{"formula": "C7Mo6W", "sg": "#187", "case": "vanadium dopant on a Mo site (site 1 of 3), 16.7% V-doped", "xc": "DFT (PBE)", "density of states within about 0.4 eV of the Fermi level [states/eV per atom]": 0.325}
{"formula": "CNTi2", "sg": "#59", "case": "Pb_Ti (next to 2 C and 4 N), 12.5% Pb-doped", "xc": "AM05", "density of states within about 0.4 eV of the Fermi level [states/eV per atom]": 0.361}